{"formula": "α-PbO2-type GeO2", "case": "bismuth dopant on a germanium site, 1 out of 8", "xc": "vdW-DF2", "remark": "doubtful", "net spin moment of the cell [μB]": 0.256, "largest spin moment on one atom [μB]": 0.048}
{"formula": "MgCd2S2Se", "sg": "Imm2", "case": "antimony dopant on a selenium site, 1 out of 5", "xc": "r2SCAN+D3(BJ)-ATM", "net spin moment of the cell [μB]": 1, "largest spin moment on one atom [μB]": 0.313}
{"formula": "BaNi4O8", "sg": "R-3m", "case": "Si substituting for O (site 1 of 2), 1 in 16", "xc": "r²SCAN", "remark": "doubtful", "net spin moment of the cell [μB]": 10}
{"formula": "PtMn", "sg": "P4/mmm", "case": "Si substituting for Pt, 1 in 16", "xc": "r²SCAN", "net spin moment of the cell [μB]": 0.004}
{"formula": "Mo3VS6Se2", "sg": "P-6m2", "case": "neutral selenium vacancy defect, 36-atom simulation cell", "xc": "LDA", "remark": "doubtful", "net spin moment of the cell [μB]": 0.470, "largest spin moment on one atom [μB]": 0.154}
{"formula": "Ca2H3Br", "sg": "P-3m1", "case": "neutral calcium interstitial, 54-atom simulation cell", "xc": "PBEsol", "net spin moment of the cell [μB]": 2, "largest spin moment on one atom [μB]": 0.207}
{"formula": "MgCd5Te6", "sg": "P-4m2", "case": "chlorine dopant on a tellurium site (site 1 of 3), 1 out of 12", "xc": "PBEsol", "remark": "doubtful", "net spin moment of the cell [μB]": 0.233, "largest spin moment on one atom [μB]": 0.016}
{"formula": "chalcopyrite CuGaS2", "sg": "I-42d", "case": "iron dopant on a gallium site, 1 out of 8", "xc": "AK13", "net spin moment of the cell [μB]": 5.003, "largest spin moment on one atom [μB]": 3.606}
{"formula": "wurtzite InN", "sg": "P63mc", "case": "Mn substituting for In, 1 in 18", "xc": "LDA", "net spin moment of the cell [μB]": 3.926, "largest spin moment on one atom [μB]": 3.661}
{"formula": "WTi3O8", "sg": "Pmm2", "case": "neutral fluorine interstitial, 24-atom simulation cell", "xc": "HISS", "net spin moment of the cell [μB]": 3, "largest spin moment on one atom [μB]": 0.612}
{"formula": "cinnabar-type HgSe", "sg": "P3221", "case": "manganese dopant on a mercury site, 1 out of 12", "xc": "PBEsol+SOC", "net spin moment of the cell [μB]": 4.997, "largest spin moment on one atom [μB]": 4.219, "largest orbital moment on one atom, in size [μB]": 0.017}
{"formula": "Al5N3O3", "sg": "Pmm2", "case": "phosphorus dopant on an oxygen site (2-fold site), 1 out of 12", "xc": "r²SCAN", "net spin moment of the cell [μB]": 1, "largest spin moment on one atom [μB]": 0.430}
{"formula": "SrAl2Te4", "sg": "Cccm", "case": "Sb substituting for Te (site 2 of 2), 1 in 24", "xc": "r²SCAN", "net spin moment of the cell [μB]": 1, "largest spin moment on one atom [μB]": 0.317}
{"formula": "alpha-SrSiO3", "sg": "C2/c", "case": "bromine dopant on an oxygen site (site 4 of 5), 1 out of 18", "xc": "LDA", "net spin moment of the cell [μB]": 0.998, "largest spin moment on one atom [μB]": 0.220}
{"formula": "BaMgF4", "sg": "Cmcm", "case": "Au substituting for Mg, 1 in 4", "xc": "PBEsol", "net spin moment of the cell [μB]": 1, "largest spin moment on one atom [μB]": 0.584}
{"formula": "orthorhombic Ba2SiO4", "case": "indium dopant on a silicon site, 1 out of 4", "xc": "r2SCAN-L", "net spin moment of the cell [μB]": 1, "largest spin moment on one atom [μB]": 0.361}
{"formula": "GeGa4Se7", "sg": "Pc", "case": "neutral gallium vacancy defect (site 1 of 4), 48-atom simulation cell", "xc": "LDA", "remark": "doubtful", "net spin moment of the cell [μB]": 0.481, "largest spin moment on one atom [μB]": 0.211}
{"formula": "PtS4F", "sg": "P-1", "case": "oxygen dopant on a fluorine site, 1 out of 4", "xc": "r2SCAN+D3(BJ)", "remark": "doubtful", "net spin moment of the cell [μB]": 0.333, "largest spin moment on one atom [μB]": 0.053}
{"formula": "Ba2H3Br", "sg": "P-3m1", "case": "S substituting for Br, 1 in 9", "xc": "PBEsol", "remark": "doubtful: the k-mesh, or the interpolation on it, may be too coarse", "net spin moment of the cell [μB]": 0.497, "largest spin moment on one atom [μB]": 0.045}
{"formula": "RbLaS2", "sg": "R-3m", "case": "neutral sulfur vacancy defect, 28-atom simulation cell", "xc": "PBEsol", "remark": "doubtful: the moment doesn't fit the electron count, so bands are partly filled on this k-mesh", "net spin moment of the cell [μB]": 0.769, "largest spin moment on one atom [μB]": 0.026}
{"formula": "NbIr", "sg": "Pmma", "case": "iron dopant on a niobium site (site 2 of 2), 1 out of 12", "xc": "HSEsol", "remark": "doubtful", "net spin moment of the cell [μB]": 2.49}
{"formula": "Cs2TiF6", "sg": "Fm-3m", "case": "Sb substituting for Ti, 1 in 4", "xc": "r²SCAN", "net spin moment of the cell [μB]": 1, "largest spin moment on one atom [μB]": 0.225}
{"formula": "CdCN2", "sg": "R-3m", "case": "V substituting for Cd, 12.5% V", "xc": "PBEsol", "net spin moment of the cell [μB]": 3, "largest spin moment on one atom [μB]": 2.217}
{"formula": "triclinic CuWO4", "case": "tellurium dopant on a copper site, 1 out of 4", "xc": "r2SCAN+rVV10", "remark": "not the ground state", "net spin moment of the cell [μB]": 1, "largest spin moment on one atom [μB]": 0.387}
{"formula": "AuBiO2", "sg": "C2/m", "case": "neutral Bi-on-Au antisite (site 2 of 2), 32-atom cell", "xc": "vdW-DF-cx", "remark": "doubtful: the moment doesn't fit the electron count, so bands are partly filled on this k-mesh", "net spin moment of the cell [μB]": 1.333, "largest spin moment on one atom [μB]": 0.631}
{"formula": "spinel Ni2GeO4", "case": "iron dopant on a germanium site, 1 out of 4", "xc": "BEEF-vdW", "remark": "doubtful: the moment doesn't fit the electron count, so bands are partly filled on this k-mesh", "net spin moment of the cell [μB]": 15.89, "largest spin moment on one atom [μB]": 1.529}
{"formula": "ferroelectric LiTaO3", "case": "barium dopant on a tantalum site, 1 out of 8", "xc": "LAK", "net spin moment of the cell [μB]": 3, "largest spin moment on one atom [μB]": 0.597}
{"formula": "BaSrBiSbO6", "sg": "R3", "case": "germanium dopant on a bismuth site, 1 out of 4", "xc": "TM", "net spin moment of the cell [μB]": 1, "largest spin moment on one atom [μB]": 0.312}
{"formula": "Sr2FeAs2O6", "sg": "C2/m", "case": "neutral Sr vacancy, 33-atom cell", "xc": "r²SCAN", "net spin moment of the cell [μB]": 14, "largest spin moment on one atom [μB]": 4.018}
{"formula": "Ti2Cl3I3", "sg": "Amm2", "case": "Ru substituting for Ti, 1 in 8", "xc": "SOGGA", "remark": "doubtful: the moment doesn't fit the electron count, so bands are partly filled on this k-mesh", "net spin moment of the cell [μB]": 2.499, "largest spin moment on one atom [μB]": 0.869}
{"formula": "rhombohedral LaAlO3", "sg": "R-3c", "case": "nickel dopant on an aluminum site, dopant: Ni, 25%", "xc": "WC", "net spin moment of the cell [μB]": 1, "largest spin moment on one atom [μB]": 0.754}
{"formula": "CoCuO3", "sg": "R-3", "case": "neutral cobalt-on-copper antisite, 40-atom simulation cell", "xc": "HSE12s", "net spin moment of the cell [μB]": 14, "largest spin moment on one atom [μB]": 1.152}